- anatase (TiO2), nickel replacing titanium (Ni_Ti), charge -1, spin 1/2, about D2d symmetry, nucleus: Ti with 6 O at 1.85 to 1.99 Å, 3.75 Å from the atom with the most spin, mean of 4 alike: HSE06 (remark: hardly checked against measurements for such a metal) ⁴⁷Ti isotropic hyperfine coupling constant -0.75 MHz, A_dip(⁴⁷Ti) (A∥ = A_iso + 2A_dip) -0.29 MHz